ωB97X-D3(BJ) predicts that gaseous Ti(NHtBu)(OMe)3⁻ (doublet, anion of: (tert-butylamido)trimethoxotitanium) has a lowest Hirshfeld spin population on one methoxo ligand of 0.01 and a highest Hirshfeld spin population on one methoxo ligand of 0.04.